Simulation summary

| compound | space group | system | functional | remark | γ_surf [J/m²] |
|---|---|---|---|---|---|
| Ti₃Co₅Al₂ (110) surface | P4/mmm | 8.2 Å film | PET-OMat-S (machine-learned potential) | - | 1.84 |
| FeN₂ (010) surface | Pnnm | 11.4 Å film | r2SCAN+rVV10 | - | 1.82 |
| MgHfZrPd | P4mm | (110) surface, 6.9 Å film | r2SCAN+SOC | doubtful: it includes the strain energy of another functional's geometry | 1.67 |
| LaMnFeSi₂ (100) surface | I-4m2 | 7.9 Å film | PBEsol | - | 1.91 |
| Mg2Ga2Al3 | C2/m | (110) surface, 11.2 Å film | LDA | doubtful: it includes the strain energy of another functional's geometry | 1.01 |
| YOs₂Si₂ (100) surface | I4/mmm | 6.2 Å film | r2SCAN | - | 2.59 |
| LiTaRuSi (110) surface | F-43m | 10.6 Å film | SevenNet-0 (machine-learned potential) | - | 1.11 |
| cotunnite PbCl₂ (001) surface | Pnma | 10.0 Å film | r2SCAN | - | 0.32 |